First-principles data

According to r2SCAN+rVV10, HBr-treated amorphous InGaZnO4 (bare before treatment, 12.0 HBr/nm² adsorbed) (lateral cell area of 1.16 nm²) (remark: a rebuilt layer, which a real surface needn't reach; one patch of a glass that a learned potential made) has a mean Bader charge before the modification (surface In bonded to 1 Br of the added atoms) of 1.92 e, a mean Bader charge after the modification (surface In bonded to 1 Br of the added atoms) of 1.80 e, a mean length of the intact back bonds to O before the modification (surface In bonded to 1 Br of the added atoms) of 2.097 Å and a mean length of the intact back bonds to O after the modification (surface In bonded to 1 Br of the added atoms) of 2.083 Å.

At the r2SCAN+rVV10 level, hydroxylated monoclinic HfO2(001), with 7.6 bridging OH per nm², after adsorbing 3.8 HF per nm² (1.05 nm² cell) shows a mean Bader charge before the modification (surface O bonded to 1 H of the added atoms) of -1.28 e, a mean Bader charge after the modification (surface O bonded to 1 H of the added atoms) of -1.28 e, a mean length of the intact back bonds to Hf before the modification (surface O bonded to 1 H of the added atoms) of 1.985 Å and a mean length of the intact back bonds to Hf after the modification (surface O bonded to 1 H of the added atoms) of 2.127 Å.

At the r2SCAN+rVV10 level, the initially clean β-Si3N4(10-10) surface with 2 N replaced by 3 O at each of 0.8 sites per nm² (lateral cell area of 1.32 nm²) (remark: a rebuilt layer, which a real surface needn't reach) shows a mean Bader charge before the modification (surface Si bonded to 1 O of the added atoms) of 3.16 e, a mean Bader charge after the modification (surface Si bonded to 1 O of the added atoms) of 3.23 e, a mean length of the intact back bonds to N before the modification (surface Si bonded to 1 O of the added atoms) of 1.747 Å and a mean length of the intact back bonds to N after the modification (surface Si bonded to 1 O of the added atoms) of 1.732 Å.

At the r2SCAN+rVV10 level, Si(110):H (one H per top Si atom) after 4.8 nm⁻² of the H is displaced by F (lateral cell area of 1.25 nm²) shows a mean Bader charge before the modification (surface Si bonded to 1 F of the added atoms) of 0.67 e, a mean Bader charge after the modification (surface Si bonded to 1 F of the added atoms) of 0.80 e, a mean length of the intact back bonds to Si before the modification (surface Si bonded to 1 F of the added atoms) of 2.346 Å and a mean length of the intact back bonds to Si after the modification (surface Si bonded to 1 F of the added atoms) of 2.348 Å.

According to r2SCAN+rVV10, F-containing a-Al2O3 after O → 2 F exchange at 3.6 O/nm² (rearranged structure) (lateral cell area of 1.11 nm²) (remark: a rebuilt layer, which a real surface needn't reach; one patch of a glass that a learned potential made) has a mean Bader charge before the modification (surface Al bonded to 1 F of the added atoms) of 2.60 e, a mean Bader charge after the modification (surface Al bonded to 1 F of the added atoms) of 2.61 e, a mean length of the intact back bonds to F, O before the modification (surface Al bonded to 1 F of the added atoms) of 1.854 Å and a mean length of the intact back bonds to F, O after the modification (surface Al bonded to 1 F of the added atoms) of 1.863 Å.

According to r2SCAN+rVV10, Cl/Cu(111) with 13.7 Cl atoms nm⁻² adsorbed on the originally clean surface (lateral cell area of 0.66 nm²) (remark: a rebuilt layer, which a real surface needn't reach) has a mean Bader charge before the modification (lifted surface Cu bonded to 4 Cl of the added atoms) of -0.03 e, a mean Bader charge after the modification (lifted surface Cu bonded to 4 Cl of the added atoms) of 0.76 e, a mean length of the intact back bonds to Cu before the modification (lifted surface Cu bonded to 4 Cl of the added atoms) of 2.518 Å and a mean length of the intact back bonds to Cu after the modification (lifted surface Cu bonded to 4 Cl of the added atoms) of 2.685 Å.

According to r2SCAN+rVV10, initially bare Ni(100), after adsorbing 1.0 S per nm² (0.96 nm² cell) has a mean Bader charge before the modification (surface Ni bonded to 1 S of the added atoms) of -0.01 e, a mean Bader charge after the modification (surface Ni bonded to 1 S of the added atoms) of 0.12 e, a mean length of the intact back bonds to Ni before the modification (surface Ni bonded to 1 S of the added atoms) of 2.428 Å and a mean length of the intact back bonds to Ni after the modification (surface Ni bonded to 1 S of the added atoms) of 2.464 Å.

At the r2SCAN+rVV10 level, Mo(110), with half a layer of O in threefold hollows (2×1), after adsorbing 10.7 F per nm² (1.12 nm² cell) (remark: a rebuilt layer, which a real surface needn't reach) shows a mean Bader charge before the modification (surface Mo bonded to 1 F of the added atoms) of 0.55 e, a mean Bader charge after the modification (surface Mo bonded to 1 F of the added atoms) of 0.87 e, a mean length of the intact back bonds to Mo, O before the modification (surface Mo bonded to 1 F of the added atoms) of 2.563 Å and a mean length of the intact back bonds to Mo, O after the modification (surface Mo bonded to 1 F of the added atoms) of 2.565 Å.

At the r2SCAN+rVV10 level, RuAl(110) + 12.0 Br/nm² (adsorbed on the bare surface) (lateral cell area of 1.00 nm²) (remark: a rebuilt layer, which a real surface needn't reach; r2SCAN+rVV10's magnetism here may be an artefact) shows a mean Bader charge before the modification (surface Ru bonded to 2 Br of the added atoms) of -1.83 e, a mean Bader charge after the modification (surface Ru bonded to 2 Br of the added atoms) of -1.24 e, a mean length of the intact back bonds to Al before the modification (surface Ru bonded to 2 Br of the added atoms) of 2.577 Å and a mean length of the intact back bonds to Al after the modification (surface Ru bonded to 2 Br of the added atoms) of 2.599 Å.

According to r2SCAN+rVV10, alpha-cristobalite SiO2(101) bearing 4.9 × 10¹⁴ F atoms/cm², after subsequent adsorption of 4.9 × 10¹⁴ HF molecules/cm² (lateral cell area of 1.63 nm²) (remark: a rebuilt layer, which a real surface needn't reach) has a mean Bader charge before the modification (lifted surface O bonded to 1 H of the added atoms) of -1.68 e, a mean Bader charge after the modification (lifted surface O bonded to 1 H of the added atoms) of -1.46 e, a mean length of the intact back bonds to Si before the modification (lifted surface O bonded to 1 H of the added atoms) of 1.610 Å and a mean length of the intact back bonds to Si after the modification (lifted surface O bonded to 1 H of the added atoms) of 1.626 Å.

At the r2SCAN+rVV10 level, AlN(10-10), with one OH on each top Al and one H on each top N, after adsorbing 1.1 HF per nm² (lateral cell area of 0.93 nm²) (remark: a rebuilt layer, which a real surface needn't reach; the starting surface has a lower form) shows a mean Bader charge before the modification (surface Al bonded to 1 F of the added atoms) of 2.52 e, a mean Bader charge after the modification (surface Al bonded to 1 F of the added atoms) of 2.53 e, a mean length of the intact back bonds to N before the modification (surface Al bonded to 1 F of the added atoms) of 1.893 Å and a mean length of the intact back bonds to N after the modification (surface Al bonded to 1 F of the added atoms) of 1.884 Å.

At the r2SCAN+rVV10 level, H/Al(100) with 25.1 H atoms nm⁻² adsorbed on the originally clean surface (lateral cell area of 1.27 nm²) (remark: a rebuilt layer, which a real surface needn't reach) shows a mean Bader charge before the modification (surface Al bonded to 3 H of the added atoms) of 0.00 e, a mean Bader charge after the modification (surface Al bonded to 3 H of the added atoms) of 1.36 e, a mean length of the intact back bonds to Al before the modification (surface Al bonded to 3 H of the added atoms) of 2.840 Å and a mean length of the intact back bonds to Al after the modification (surface Al bonded to 3 H of the added atoms) of 2.922 Å.

According to r2SCAN+rVV10, initially bare diamond(100), with symmetric dimers (2×1), after adsorbing 7.9 O per nm² (1.01 nm² cell) (remark: a rebuilt layer, which a real surface needn't reach; r2SCAN+rVV10's magnetism here may be an artefact) has a mean Bader charge before the modification (surface C bonded to 2 O of the added atoms) of -0.04 e, a mean Bader charge after the modification (surface C bonded to 2 O of the added atoms) of 0.83 e, a mean length of the intact back bonds to C before the modification (surface C bonded to 2 O of the added atoms) of 1.506 Å and a mean length of the intact back bonds to C after the modification (surface C bonded to 2 O of the added atoms) of 1.523 Å.

According to r2SCAN+rVV10, the Cl/O/Ru(0001) coadsorption system (4.0 Cl/nm² added to 1/4 ML of hcp-site O in a 2×2 pattern) (lateral cell area of 1.01 nm²) (remark: a rebuilt layer, which a real surface needn't reach) has a mean Bader charge before the modification (surface Ru bonded to 1 Cl of the added atoms) of 0.20 e, a mean Bader charge after the modification (surface Ru bonded to 1 Cl of the added atoms) of 0.25 e, a mean length of the intact back bonds to O, Ru before the modification (surface Ru bonded to 1 Cl of the added atoms) of 2.633 Å and a mean length of the intact back bonds to O, Ru after the modification (surface Ru bonded to 1 Cl of the added atoms) of 2.623 Å.

According to r2SCAN+rVV10, the initially bare (110) surface of rutile TiO2 after exchanging 5.2 oxygen atoms per square nanometer for 2 bromine atoms apiece (lateral cell area of 1.15 nm²) (remark: a rebuilt layer, which a real surface needn't reach; sensitive to the slab's thickness) has a mean Bader charge before the modification (lifted surface Ti bonded to 3 Br of the added atoms) of 2.34 e, a mean Bader charge after the modification (lifted surface Ti bonded to 3 Br of the added atoms) of 1.99 e, a mean length of the intact back bonds to O before the modification (lifted surface Ti bonded to 3 Br of the added atoms) of 2.026 Å and a mean length of the intact back bonds to O after the modification (lifted surface Ti bonded to 3 Br of the added atoms) of 1.765 Å.

According to r2SCAN+rVV10, initially bare Si0.5Ge0.5(100), with buckled dimers (p(2×2)), after adsorbing 13.1 Br per nm² (1.23 nm² cell) (remark: a rebuilt layer, which a real surface needn't reach; one random arrangement of the alloy) has a mean Bader charge before the modification (surface Ge bonded to 1 Br of the added atoms) of -0.03 e, a mean Bader charge after the modification (surface Ge bonded to 1 Br of the added atoms) of 0.38 e, a mean length of the intact back bonds to Ge before the modification (surface Ge bonded to 1 Br of the added atoms) of 2.512 Å and a mean length of the intact back bonds to Ge after the modification (surface Ge bonded to 1 Br of the added atoms) of 2.487 Å.

At the r2SCAN+rVV10 level, initially bare C-type (bixbyite) In2O3(111) after HBr adsorption to a surface coverage of 10.1 per square nanometer (lateral cell area of 1.78 nm²) (remark: a rebuilt layer, which a real surface needn't reach) shows a mean Bader charge before the modification (surface In bonded to 1 Br of the added atoms) of 1.90 e, a mean Bader charge after the modification (surface In bonded to 1 Br of the added atoms) of 1.91 e, a mean length of the intact back bonds to O before the modification (surface In bonded to 1 Br of the added atoms) of 2.158 Å and a mean length of the intact back bonds to O after the modification (surface In bonded to 1 Br of the added atoms) of 2.183 Å.

According to r2SCAN+rVV10, a rearranged form of bare C54-TiSi2(001), after adsorbing 3.8 H per nm² (lateral cell area of 1.57 nm²) has a mean Bader charge before the modification (surface Ti bonded to 1 H of the added atoms) of 1.24 e, a mean Bader charge after the modification (surface Ti bonded to 1 H of the added atoms) of 1.26 e, a mean length of the intact back bonds to Si, Ti before the modification (surface Ti bonded to 1 H of the added atoms) of 2.618 Å and a mean length of the intact back bonds to Si, Ti after the modification (surface Ti bonded to 1 H of the added atoms) of 2.629 Å.

At the r2SCAN+rVV10 level, the clean (100) surface of cubic TaN after uptake of 2.6 Cl atoms/nm² (lateral cell area of 0.77 nm²) (remark: the starting surface has a lower form) shows a mean Bader charge before the modification (surface Ta bonded to 1 Cl of the added atoms) of 1.90 e, a mean Bader charge after the modification (surface Ta bonded to 1 Cl of the added atoms) of 2.14 e, a mean length of the intact back bonds to N before the modification (surface Ta bonded to 1 Cl of the added atoms) of 2.189 Å and a mean length of the intact back bonds to N after the modification (surface Ta bonded to 1 Cl of the added atoms) of 2.225 Å.

According to r2SCAN+rVV10, InP(110) + 12.2 F/nm² (adsorbed on the bare surface) (lateral cell area of 1.47 nm²) (remark: a rebuilt layer, which a real surface needn't reach) has a mean Bader charge before the modification (lifted surface P bonded to 6 F of the added atoms) of -0.82 e and a mean Bader charge after the modification (lifted surface P bonded to 6 F of the added atoms) of 4.02 e.

At the r2SCAN+rVV10 level, GaAs(110) + 17.7 Cl/nm² (adsorbed on the bare surface) (lateral cell area of 1.35 nm²) (remark: a rebuilt layer, which a real surface needn't reach) shows a mean Bader charge before the modification (lifted surface As bonded to 2 Cl of the added atoms) of -0.63 e, a mean Bader charge after the modification (lifted surface As bonded to 2 Cl of the added atoms) of 0.86 e, a mean length of the intact back bonds to Ga before the modification (lifted surface As bonded to 2 Cl of the added atoms) of 2.417 Å and a mean length of the intact back bonds to Ga after the modification (lifted surface As bonded to 2 Cl of the added atoms) of 2.488 Å.

According to r2SCAN+rVV10, HCl-adsorbed β-Ga2O3(010) (rearranged, initially clean, 5.1 molecules/nm²) (lateral cell area of 1.37 nm²) (remark: a rebuilt layer, which a real surface needn't reach) has a mean Bader charge before the modification (surface Ga bonded to 1 Cl of the added atoms) of 1.93 e, a mean Bader charge after the modification (surface Ga bonded to 1 Cl of the added atoms) of 1.91 e, a mean length of the intact back bonds to O before the modification (surface Ga bonded to 1 Cl of the added atoms) of 1.978 Å and a mean length of the intact back bonds to O after the modification (surface Ga bonded to 1 Cl of the added atoms) of 1.917 Å.

According to r2SCAN+rVV10, the clean p(2×2)-reconstructed Ge(100) surface with asymmetric (buckled) dimers after uptake of 6.3 H atoms/nm² (lateral cell area of 1.28 nm²) has a mean Bader charge before the modification (surface Ge bonded to 1 H of the added atoms) of 0.07 e, a mean Bader charge after the modification (surface Ge bonded to 1 H of the added atoms) of 0.31 e, a mean length of the intact back bonds to Ge before the modification (surface Ge bonded to 1 H of the added atoms) of 2.500 Å and a mean length of the intact back bonds to Ge after the modification (surface Ge bonded to 1 H of the added atoms) of 2.463 Å.